Compound & Space group & System & Theory & Remark & Result \\
\hline
ZnInGaO4 & R3m & W on In's site, ordered model, charge +2, 1 unpaired electron, no free-carrier scattering, 1e20 defects/cm³, averaged over directions & PBEsol (partly with r2SCAN force constants) + T-matrix and Boltzmann transport & the same calculation in r2SCAN missed its lab check on dopants that give free carriers; the defect's scattering is probably a little low; leaves out scattering by the defect's spin or reorientation; the change in the bonds probably reaches beyond the atoms calculated; the real, disordered material conducts heat much less well; probably a little high, from the phonon mesh; sensitive to a small gap between the defect's levels & relative lowering of the 300 K lattice thermal conductivity 26 %; increase in thermal resistivity at 300 K 16 m K/kW \\
4H-SiC & P6$_3$mc & W on the C site (WC), 4H, W_C(h), off-center and interstitial-plus-vacancy-like, charge +3, 1 unpaired electron, [W_C] = 1e20 cm⁻³, free-carrier scattering not included, direction-averaged value & PBEsol (partly with r2SCAN force constants) + T-matrix and Boltzmann transport & the same calculation in r2SCAN missed its lab check on dopants that give free carriers; the defect's scattering is probably a little low; leaves out scattering by the defect's spin or reorientation; from a small supercell, whose images affect the defect strongly & relative lowering of the 300 K lattice thermal conductivity 81 %; increase in thermal resistivity at 300 K 10 m K/kW \\
monoclinic ZrO$_2$ & P2$_1$/c & Fe interstitial ($\mathrm{Fe_{i}}$), 1 × 10^20 defects per cm^3, each with charge +3 and 3 unpaired electrons, no scattering by free carriers, mean over crystal directions & r2SCAN + T-matrix and Boltzmann transport & this method missed its lab check on dopants that give free carriers; the defect's scattering is probably a little low; leaves out scattering by the defect's spin or reorientation; the host's anharmonic force constants fit less well than usual & relative lowering of the 300 K lattice thermal conductivity 19 %; increase in thermal resistivity at 300 K 22 m K/kW \\
zinc-blende ZnSe & - & C on the Se site (CSe), N$_{defect}$ = 1e20 cm^-3, charge state -2, free-carrier scattering omitted & HSE06 (partly with r2SCAN force constants) + T-matrix and Boltzmann transport & the same calculation in r2SCAN missed its lab check on dopants that give free carriers; the defect's scattering is probably a little low & relative lowering of the 300 K lattice thermal conductivity 25 %; increase in thermal resistivity at 300 K 19 m K/kW \\
c-In$_2$O$_3$ & - & Pb on the In site (PbIn), 1 × 10²⁰ cm⁻³ defects in the +1 charge state on C2 indium sites, excluding phonon scattering by free carriers & r2SCAN + T-matrix and Boltzmann transport & this method missed its lab check on dopants that give free carriers; the defect's scattering is probably a little low & relative lowering of the 300 K lattice thermal conductivity 8.2 %; increase in thermal resistivity at 300 K 6.7 m K/kW \\
diamond (C) & - & substitutional Te (TeC), defect charge +1, spin moment 1 μ$_B$, 1×10²⁰ defects per cm³, phonon-electron scattering not included & r2SCAN + T-matrix and Boltzmann transport & this method missed its lab check on dopants that give free carriers; leaves out scattering by the defect's spin or reorientation & relative lowering of the 300 K lattice thermal conductivity 85 %; increase in thermal resistivity at 300 K 2.4 m K/kW \\
BN & F$\bar{4}$3m & Cr interstitial ($\mathrm{Cr_{i}}$), N$_{defect}$ = 1E+20 cm-3, zero defect charge & r2SCAN + T-matrix and Boltzmann transport & this method missed its lab check; may not be converged in the phonon mesh; rough, as an atom is too loosely held to be harmonic & relative lowering of the 300 K lattice thermal conductivity 81 %; increase in thermal resistivity at 300 K 5.2 m K/kW \\
alpha-Al$_2$O$_3$ & - & Fe interstitial ($\mathrm{Fe_{i}}$), neutral defect with 2 unpaired electrons, concentration 1 × 10²⁰ cm⁻³, directionally averaged & PBEsol (partly with r2SCAN force constants) + T-matrix and Boltzmann transport & the same calculation in r2SCAN missed its lab check; leaves out scattering by the defect's spin or reorientation; may not be converged in the phonon mesh & relative lowering of the 300 K lattice thermal conductivity 33 %; increase in thermal resistivity at 300 K 14 m K/kW \\
cubic GaAs & - & Zn interstitial ($\mathrm{Zn_{i}}$), defect charge +1, spin moment 1 μ$_B$, 1×10²⁰ defects per cm³, phonon-electron scattering not included & HSE06 (partly with r2SCAN force constants) + T-matrix and Boltzmann transport & the same calculation in r2SCAN missed its lab check on dopants that give free carriers; the defect's scattering is probably a little low; leaves out scattering by the defect's spin or reorientation; from a small supercell, whose images affect the defect strongly & relative lowering of the 300 K lattice thermal conductivity 41 %; increase in thermal resistivity at 300 K 15 m K/kW \\
beta-Ga$_2$O$_3$ & C2/m & Sr on the Ga site (SrGa), direction-averaged, octahedral Ga position, defect charge -1, N$_{defect}$ = 1 x 10^20 cm^-3, carrier scattering of phonons omitted & PBEsol (partly with r2SCAN force constants) + T-matrix and Boltzmann transport & the same calculation in r2SCAN missed its lab check on dopants that give free carriers; the defect's scattering is probably a little low; probably a little high, from the phonon mesh & relative lowering of the 300 K lattice thermal conductivity 25 %; increase in thermal resistivity at 300 K 19 m K/kW \\
wurtzite BeO & P63mc & La on Be's site, charge +1, no free-carrier scattering, 1e20 defects/cm³, averaged over directions & PBEsol (partly with r2SCAN force constants) + T-matrix and Boltzmann transport & the same calculation in r2SCAN missed its lab check on dopants that give free carriers; the defect's scattering is probably a little low & relative lowering of the 300 K lattice thermal conductivity 68 %; increase in thermal resistivity at 300 K 5.7 m K/kW \\
w-AlN & - & Mg interstitial ($\mathrm{Mg_{i}}$), defect charge q = 0, n$_{def}$ = 1 × 10^20 cm^-3, orientation-averaged & r2SCAN + T-matrix and Boltzmann transport & this method missed its lab check & relative lowering of the 300 K lattice thermal conductivity 64 %; increase in thermal resistivity at 300 K 5.2 m K/kW \\
periclase (MgO) & - & P interstitial ($\mathrm{P_{i}}$), N$_{defect}$ = 1e20 cm^-3, charge state -1, free-carrier scattering omitted & HSE06 (partly with r2SCAN force constants) + T-matrix and Boltzmann transport & the same calculation in r2SCAN missed its lab check on dopants that give free carriers; the defect's scattering is probably a little low & relative lowering of the 300 K lattice thermal conductivity 42 %; increase in thermal resistivity at 300 K 13 m K/kW \\
β-Si$_3$N$_4$ & - & P on the Si site (PSi), q = -3, P relaxed off-site to a vacancy–interstitial-like geometry, no electron–phonon scattering, defect density 1e20 cm⁻³, isotropic average & r2SCAN + T-matrix and Boltzmann transport & this method missed its lab check on dopants that give free carriers; the defect's scattering is probably a little low; may not be converged in the phonon mesh; this method makes the pure crystal's conductivity far too high; a defect's relative effect may be much too large & relative lowering of the 300 K lattice thermal conductivity 59 % \\
cubic BAs & F$\bar{4}$3m & Ti on the B site (TiB), net charge -1, 2 unpaired e⁻, Ti relaxes off-site to a V-Ti_i-like complex, 1E20 defects/cc, no scattering by free electrons or holes & HSE06 (partly with r2SCAN force constants) + T-matrix and Boltzmann transport & the same calculation in r2SCAN missed its lab check on dopants that give free carriers; leaves out scattering by the defect's spin or reorientation; from a small supercell, whose images affect the defect strongly & relative lowering of the 300 K lattice thermal conductivity 94 %; increase in thermal resistivity at 300 K 9.5 m K/kW \\
ZB InP & - & Ni interstitial ($\mathrm{Ni_{i}}$), defect charge +1, spin moment 1 μ$_B$, 1×10²⁰ defects per cm³, phonon-electron scattering not included & HSE06 (partly with r2SCAN force constants) + T-matrix and Boltzmann transport & the same calculation in r2SCAN missed its lab check on dopants that give free carriers; the defect's scattering is probably a little low; leaves out scattering by the defect's spin or reorientation; from a small supercell, whose images affect the defect strongly & relative lowering of the 300 K lattice thermal conductivity 63 %; increase in thermal resistivity at 300 K 24 m K/kW \\